Simulation summary

Calculations on PbFCl-type ZrOS (biaxially strained by -3.6% in the (110) plane, cell otherwise fixed) with r2SCAN meta-GGA yield a mean distance to the nearest neighbour of 2.311 Å, a shortest distance from S to its first shell of neighbours of 2.632 Å and a longest distance from S to its first shell of neighbours of 2.989 Å.

Calculations on AgInTe2 (R3m, no. 160) (biaxially strained by -2.4% in the (11-20) plane, cell otherwise fixed) with DFT (PBEsol) yield a mean distance to the nearest neighbour of 2.813 Å, a shortest distance from Te to its first shell of neighbours of 2.742 Å and a longest distance from Te to its first shell of neighbours of 2.944 Å.